## rhombohedral LaTa2Co9 in R-3m
r2SCAN meta-GGA results
ΔEf: 0.0 eV/atom

## triclinic C4H12N2O13Sr2 in P-1
r2SCAN+rVV10 results
⟨q_Bader⟩(Sr): 1.70 e
⟨q_Bader⟩(C): 0.82 e
⟨q_Bader⟩(O): -0.96 e
⟨q_Bader⟩(N): 0.89 e
⟨q_Bader⟩(H): 0.34 e

## UAsTe in P4/nmm
r2SCAN+rVV10 results
(ρλ)_max (worst transport axis): 195 ×10⁻¹⁶ Ω m²
current spin polarisation P: -82 %

## triclinic C6H14Cl5MoN2O2 in P-1
r2SCAN+rVV10 results
average Bader volume per N atom: 11.0 Å3
average Bader volume per H atom: 5.9 Å3
average Bader volume per Mo atom: 11.1 Å3
average Bader volume per C atom: 8.7 Å3
average Bader volume per O atom: 15.5 Å3
average Bader volume per Cl atom: 29.8 Å3

## tetragonal BaCu2Sn2 in I4/mmm
r2SCAN meta-GGA results
first-neighbor distance r(Cu–Sn): 2.64 Å
first-neighbor distance r(Ba–Cu): 3.62 Å

## Ba3RuO7 in P4/mbm
r2SCAN meta-GGA results
main component Vzz of the EFG tensor at Ru: -2.37 ×10²¹ V/m²
quadrupole asymmetry parameter for ruthenium: 0.82
magnitude of the Ru quadrupole coupling constant: 26.4 MHz
position of the highest-frequency peak in the ruthenium NQR spectrum: 7.18 MHz

## orthorhombic Ti6NbSb in Amm2
r2SCAN meta-GGA results
elastic tensor component C44: 75.5 GPa
elastic tensor component C55: 29.1 GPa
elastic tensor component C66: 63.9 GPa

## tetragonal CaMg6MnO8 in P4/mmm
r2SCAN+U shifted to the HSE06 gap results
threshold energy for direct absorption of 1 per micrometer: 5.05 eV
theoretical blueshift of the absorption onset from the bandgap: 1.11 eV
threshold energy for direct absorption of 10 per micrometer: 6.20 eV
α_dir(589 nm): 0.00 per μm
photovoltaic efficiency limit of a 0.5 μm film from direct optical transitions: 0.0 %